Computed values

At the BEEF-vdW level, a (101)-oriented Hf₄NbZn₅ surface [P4/mmm, no. 123] (6.5 Å slab) shows a work function of 4.22 eV.

According to DFT-r2SCAN, the (100) surface of Nb2W3Mo6 [C2/m] (14.2 Å film) has a work function of 3.95 eV.

According to HSEsol+SOC, an atomically thin sheet of ZrTe₂ [R3̄m, no. 166] (4-layer) (remark: doubtful) has a work function of 4.95 eV.

At the DFT-r2SCAN level, a (100)-oriented film of Co₃Si (thickness of about 8 Å, with substitution of the outermost Co by Ni) (remark: doubtful) shows a work function of 4.90 eV.

At the DFT-r2SCAN level, a (010)-oriented MgZrNi₂ surface [Amm2, no. 38] (5.0 Å slab) shows a work function of 3.87 eV.

At the MS-B86bl level, a (101̄0)-oriented Zr₃Rh₂AuAl₃ surface [P6̄2m, no. 189] (12.5 Å slab) shows a work function of 3.76 eV.

According to DFT-HSE06, a (001)-oriented AuSn₂ surface [C2/c, no. 15] (8.6 Å slab) has a work function of 4.49 eV.

At the PBEsol+D3 level, the (110) surface of MgAu2Bi [P4/mmm] (4.8 Å film) shows a work function of 4.02 eV.